DFT results

The reaction Ga* + 3 F* + Hacac(g) → Ga vacancy + GaF2(acac)(g) + HF(g) at a top Ga atom (originally bonded to 6 F) on GaF3(01-12) at its sixfold site (2.01 nm² cell) was studied in RPBE//r2SCAN+rVV10 (remark: r2SCAN+rVV10 missed its lab check on which materials etch), where its energy of the overall reaction per atom removed equals 1.33 eV.

Within RPBE//r2SCAN+rVV10, the reaction Hf* + 4 F* + NH3(g) → Hf vacancy + HfF4(NH3)(g) at a top Hf atom (originally bonded to 6 F) on amorphous HfF4 (1.39 nm² cell) (remark: not checked against measurements; one site of one small amorphous model) is found to have an energy of the overall reaction per atom removed of -0.02 eV.

The reaction Al* + 3 F* + 3 Si(CH3)3(OCH3)(g) → Al vacancy + Al(OCH3)3(g) + 3 SiF(CH3)3(g) at a top Al atom (originally bonded to 3 O and 3 F) on fluorinated α-Al2O3(0001), with 15.3 F per nm² (1.37 nm² cell) was studied in HSE06-D3(BJ)//r2SCAN+rVV10 (remark: r2SCAN+rVV10 missed its lab check on which materials etch), where its energy of the overall reaction per atom removed equals 4.55 eV.

The reaction Zr* + 4 F* + C2H6(g) → Zr vacancy + ZrF3(C2H5)(g) + HF(g) at a top Zr atom (originally bonded to already come out onto the surface, 6.4 Å from its site, and has 6 F) on fluorinated monoclinic ZrO2(-111) surface at a F coverage of 18.0 nm⁻² (1.33 nm² supercell with the surface rebuilt) was studied in r2SCAN+rVV10 (remark: this method missed its lab check on which materials etch; the surface has many rebuilt forms, and lower ones may exist; the surface is metastable, as it has a lower form), where its energy of the overall reaction per atom removed equals 4.97 eV.